- Sn4Au3RhLa2 (P-4m2, no. 115): r²SCAN average net Bader charge per La atom 1.62 e, average net Bader charge per Rh atom -0.88 e, average net Bader charge per Au atom -1.14 e, average net Bader charge per Sn atom 0.27 e
- BaPt5Si2 (Immm): r²SCAN average net Bader charge per Ba atom 1.31 e, average net Bader charge per Pt atom -0.77 e, average net Bader charge per Si atom 1.27 e
- BeCs2SiS4 (Fddd, no. 70): r2SCAN+rVV10 average net Bader charge per Cs atom 0.84 e, average net Bader charge per Be atom 1.68 e, average net Bader charge per Si atom 2.72 e, average net Bader charge per S atom -1.52 e
- PtCo3La2As4 (P-4m2, no. 115): r²SCAN average net Bader charge per La atom 1.56 e, average net Bader charge per Co atom -0.01 e, average net Bader charge per Pt atom -0.82 e, average net Bader charge per As atom -0.57 e
- AuFe3O (Cmcm, no. 63): r²SCAN average net Bader charge per Fe atom 0.74 e, average net Bader charge per Au atom -0.90 e, average net Bader charge per O atom -1.32 e
- Cr2Mo2V3 (C2/m, no. 12): r²SCAN average net Bader charge per V atom 0.41 e, average net Bader charge per Mo atom -0.41 e, average net Bader charge per Cr atom -0.20 e
- barium nitride (P-3m1, no. 164): r2SCAN+rVV10 average net Bader charge per Ba atom 1.14 e, average net Bader charge per N atom -1.71 e
- InHgLiBr4 (C2/m, no. 12): r2SCAN+rVV10 average net Bader charge per Li atom 0.90 e, average net Bader charge per Hg atom 0.02 e, average net Bader charge per In atom 1.46 e, average net Bader charge per Br atom -0.60 e
- Ca3PtAl3Ge2 (P-62m): r²SCAN average net Bader charge per Ca atom 1.34 e, average net Bader charge per Pt atom -3.56 e, average net Bader charge per Al atom 1.23 e, average net Bader charge per Ge atom -2.08 e
- AlZn4Ba5 (P4/mmm, no. 123): r²SCAN average net Bader charge per Ba atom 1.05 e, average net Bader charge per Zn atom -1.02 e, average net Bader charge per Al atom -1.14 e
- CdI2-type SiS2 (P-3m1): r2SCAN+rVV10 average net Bader charge per Si atom 2.55 e, average net Bader charge per S atom -1.28 e
- Ag3Sc(PO4)2 (C2/m): r²SCAN average net Bader charge per Ag atom 0.69 e, average net Bader charge per Sc atom 2.22 e, average net Bader charge per P atom 3.87 e, average net Bader charge per O atom -1.51 e